Computed values

compound	case	functional	remark	result
amorphous ternary oxide containing indium and zinc in a mole ratio of 2 to 1	O atom (bonded to 2 In and 2 Zn at 1.97 to 2.30 Å), pristine structure from quench run 1	r²SCAN with semicore states	such values missed their lab check; a learned potential made the glass	quadrupole coupling C_Q of ¹⁷O 3.41 MHz
InGaZnO4 in a low-density amorphous state at 5.24 g/cm³	O atom (bonded to 2 In, 1 Ga and 1 Zn; to 2 In and 1 Zn without the defect; 3.58 Å from the defect) at interstitial H (charge +1; as a hydroxyl; nearest metals Zn at 2.4 Å, Zn at 2.4 Å, In at 2.7 Å, In at 2.7 Å and In at 2.7 Å)	r²SCAN	such values missed their lab check; a learned potential made the glass; the sign means little, as η is near 1	quadrupole coupling C_Q of ¹⁷O 2.90 MHz; field-gradient asymmetry η 0.95
amorphous In-Ga-Zn oxide (In:Ga:Zn = 2:1:1)	O atom (bonded to 2 Ga and 2 Zn; 3.32 Å from the defect) at interstitial H (charge -1; as H on metal; nearest metals Ga at 1.7 Å, Ga at 1.7 Å, Ga at 2.8 Å, Ga at 3.1 Å and Zn at 3.3 Å)	HSE06 on r²SCAN geometries	such values missed their lab check; a learned potential made the glass; usually not the lowest form at this charge	quadrupole coupling C_Q of ¹⁷O -3.30 MHz
amorphous 2:1:2 indium-gallium-zinc oxide	O atom (bonded to 3 In and 1 Zn; to 3 In without the defect; 2.36 Å from the defect) at an O vacancy (charge +2; the missing O was bonded to 2 In, 1 Ga and 1 Zn; nearest metals Zn at 1.9 Å, Ga at 2.0 Å, In at 2.4 Å, In at 2.6 Å and Ga at 3.3 Å)	r²SCAN	such values missed their lab check; a learned potential made the glass	quadrupole coupling C_Q of ¹⁷O 2.60 MHz; field-gradient asymmetry η 0.86
amorphous ternary oxide containing indium and gallium in a mole ratio of 3 to 1	O atom (bonded to 2 In and 2 Ga; 3.64 Å from the defect) at interstitial H (charge -1; as H on metal; nearest metals In at 1.8 Å, In at 2.0 Å, Ga at 2.8 Å, In at 3.0 Å and Ga at 3.1 Å)	r²SCAN	such values missed their lab check; a learned potential made the glass; usually not the lowest form at this charge	quadrupole coupling C_Q of ¹⁷O -1.89 MHz; field-gradient asymmetry η 0.71
amorphous 1:1:2 indium-gallium-zinc oxide	O atom (bonded to 1 In, 1 Ga and 1 Zn; 3.81 Å from the defect) at interstitial H (charge -1; as a hydroxyl; nearest metals Zn at 2.5 Å, In at 2.6 Å, Zn at 2.6 Å, Zn at 2.9 Å and Zn at 3.0 Å)	LAK on r²SCAN geometries	such values missed their lab check; a learned potential made the glass; it may ionize in a larger cell; metals trap two of the electrons, and in HSE06 such forms are almost never as stable as charge +1; includes a lasting rearrangement of the glass	quadrupole coupling C_Q of ¹⁷O 5.13 MHz
amorphous 3:2:1 indium-gallium-zinc oxide	O atom (neighbours Ga at 1.81 Å (which has 4 O), In at 2.14 Å (6 O), In at 2.16 Å (4 O); 2.74 Å from the defect) at an O vacancy holding two H (charge 0; as two H on metals; the missing O was bonded to 2 In, 1 Ga and 1 Zn; nearest metals Zn at 1.9 Å, Ga at 2.1 Å, In at 2.5 Å, In at 3.1 Å and In at 3.6 Å)	LAK on r²SCAN geometries	such values missed their lab check; a learned potential made the glass	quadrupole coupling C_Q of ¹⁷O 4.39 MHz; field-gradient asymmetry η 0.42
amorphous 3:1:1 indium-gallium-zinc oxide	O atom (bonded to 3 In; 1.87 Å from the defect) at interstitial H (charge +1; as a hydroxyl; nearest metals In at 2.5 Å, Ga at 2.6 Å, In at 2.7 Å, In at 2.7 Å and In at 2.8 Å)	r²SCAN	such values missed their lab check; a learned potential made the glass	quadrupole coupling C_Q of ¹⁷O 4.95 MHz; field-gradient asymmetry η 0.59
amorphous form of Ga2O3	O atom (bonded to 3 Ga; 2.56 Å from the defect) at an O vacancy holding one H (charge +1; as H on metal; the missing O was bonded to 3 Ga; nearest metals Ga at 1.7 Å, Ga at 2.5 Å, Ga at 2.6 Å, Ga at 3.6 Å and Ga at 3.6 Å)	LAK on r²SCAN geometries	such values missed their lab check; a learned potential made the glass; includes a lasting rearrangement of the glass	quadrupole coupling C_Q of ¹⁷O 5.50 MHz
amorphous 2:3:1 indium-gallium-zinc oxide	O atom (bonded to 3 Ga at 1.80 to 1.94 Å), pristine structure from quench run 2	LAK on r²SCAN geometries	such values missed their lab check; a learned potential made the glass	quadrupole coupling C_Q of ¹⁷O 4.79 MHz
amorphous 3:1:2 indium-gallium-zinc oxide	O atom (bonded to 2 In and 2 Zn at 2.01 to 2.23 Å), pristine structure from quench run 7	LAK on r²SCAN geometries	such values missed their lab check; a learned potential made the glass	quadrupole coupling C_Q of ¹⁷O 1.51 MHz
amorphous ternary oxide containing indium and gallium in a mole ratio of 1 to 1	O atom (of a hydroxyl; neighbours In at 2.17 Å (which has 6 O), In at 2.29 Å (7 O), In at 2.31 Å (5 O); H at 0.979 Å; 0.98 Å from the defect) at interstitial H (charge -1; as a hydroxyl; nearest metals In at 2.4 Å, Ga at 2.5 Å, In at 2.5 Å, In at 2.7 Å and Ga at 3.0 Å)	r²SCAN	such values missed their lab check; a learned potential made the glass; metals trap two of the electrons, and in HSE06 such forms are almost never as stable as charge +1; includes a lasting rearrangement of the glass	quadrupole coupling C_Q of ¹⁷O -5.28 MHz; field-gradient asymmetry η 0.50